We ran r2SCAN+U on Li2GaRhTi2O8 (P212121) and found that its shear modulus of elasticity is 64 GPa and its Young's modulus is 167 GPa.
We ran r2SCAN meta-GGA on MoSb₂O₈ (P-1) and found that its shear modulus of elasticity is 81 GPa and its Young's modulus is 195 GPa.